[r2SCAN meta-GGA] rubidium oxide (RbO3) [#14], (010) slab, top layer O, then O and Rb2O2: filled surface-state level above Ev = 0.37 eV, tensile surface stress τ averaged over in-plane directions = 0.2 N/m
[r²SCAN+U] Ruddlesden–Popper Ca3Mn2O7 (110) surface [#36], top layer O (out of CaO), then Ca (out of CaO) and O: filled surface-state level above Ev = 0.46 eV, tensile surface stress τ averaged over in-plane directions = 0.8 N/m